First-principles data

reactant complex of the gas-phase oxidative addition Ru(dmbd)(CO)2 + Si2H6 → Ru(SiH3)2(dmbd)(CO)2, singlet; dmbd: 2,3-dimethylbutadiene; PBE0-D3(BJ)//ωB97X-D3(BJ) (remark: not checked against measurements); enthalpy relative to the separated reactants at 298 K: -117.0 kJ/mol
the reactant complex of the gas-phase addition MoOCl4 + NH3 → Mo(NH2)(OH)Cl4, singlet; PW6B95-D3(BJ)//ωB97X-D3(BJ) (remark: not checked against measurements); enthalpy relative to the separated reactants at 298 K: -57.1 kJ/mol
intermediate in the gas-phase formation of WOClF3 and AlCl2F from WOF4 and AlCl3 via ligand exchange, spin multiplicity 1, containing both the breaking and the forming bonds; PBE0-D3(BJ)//ωB97X-D3(BJ) (remark: not checked against measurements); enthalpy relative to the separated reactants at 298 K: -100.3 kJ/mol
reactant-side complex (gas-phase oxidative addition, Pt(CH3)2 + HCl → PtH(CH3)2Cl), spin-zero state; PBE0-D3(BJ)//ωB97X-D3(BJ) (remark: not checked against measurements); enthalpy relative to the separated reactants at 298 K: -33.3 kJ/mol
the reactant complex of the gas-phase insertion WOCl4 + SiCl2 → WO(SiCl3)Cl3, singlet; r²SCAN-D4//ωB97X-D3(BJ) (remark: not checked against measurements); enthalpy relative to the separated reactants at 298 K: -34.2 kJ/mol
prereaction adduct in the vapor-phase silylation Ni(CH2CHCH2)2 + Si2H6 → Ni(CH2CHCH2)(SiH3) + SiH3CH2CHCH2, spin-zero state; PBE0-D3(BJ)//ωB97X-D3(BJ) (remark: not checked against measurements); enthalpy relative to the separated reactants at 298 K: -7.3 kJ/mol
reactant-side complex on the gas-phase potential energy surface for MoOF4 + SiH3OSiOSiH3 → MoO(SiF(OSiH3)2)F3, singlet; second reactant: a molecular model of a twofold Si, which is a silylene; surface modeled: silica; PBE0-D3(BJ)//ωB97X-D3(BJ) (remark: not checked against measurements); enthalpy relative to the separated reactants at 298 K: -44.3 kJ/mol
the product complex of the gas-phase reaction Al(CH3CH(CH3)O)(CH3)2 + Si(OH)(OSiH3)3 → Al(CH3)2(OH) + Si(OSiH3)3(OCH(CH3)2), singlet; second reactant: a molecular model of a lone silanol; surface modeled: silica; PW6B95-D3(BJ)//ωB97X-D3(BJ) (remark: not checked against measurements); enthalpy relative to the separated reactants at 298 K: -114.0 kJ/mol
post-reaction complex of the abstraction AlF3 + H → AlF2 + HF in the gas phase, spin doublet; PBE0-D3(BJ)//ωB97X-D3(BJ) (remark: not checked against measurements); enthalpy relative to the separated reactants at 298 K: 31.7 kJ/mol
reactant complex of the gas-phase abstraction Ru(EtCp)(dmpd) + CH3 → Ru(cyclo[C(CH2CH2)CHCHCHCH])(dmpd) + CH4, doublet; dmpd: 2,4-dimethylpentadienyl; PBE0-D3(BJ)//ωB97X-D3(BJ) (remark: not checked against measurements); enthalpy relative to the separated reactants at 298 K: -26.8 kJ/mol
intermediate in the gas-phase formation of MoHCl3 and BH2Cl from MoCl4 and BH3 via ligand exchange, spin triplet, original bonds retained alongside the new ones; r²SCAN-D4//ωB97X-D3(BJ) (remark: not checked against measurements); enthalpy relative to the separated reactants at 298 K: -75.3 kJ/mol
reactant complex of the gas-phase reaction Hf(CH3)2Cp2 + Si(O)(OSiH3)2 → Hf(OSi(OSiH3)2(cyclo[CHCHCHCHCH]))(CH3)2Cp, singlet; second reactant: a molecular model of a silanone, which is an Si=O; surface modeled: silica; r²SCAN-D4//ωB97X-D3(BJ) (remark: not checked against measurements); enthalpy relative to the separated reactants at 298 K: -49.1 kJ/mol